First-principles data

## low-density amorphous InGaZnO4 (5.53 g/cm³), Ga atom (neighbours O at 1.88, 1.89, 1.92, 1.95 and 2.00 Å; nearest metal In at 2.90 Å), melt-quench model no. 3, without defects
r2SCAN ΔSCF results
remark: not checked against measurements; a learned potential made the glass
Ga 2p core-level shift (CLS) from the mean Ga binding energy in the pristine film: 0.14 eV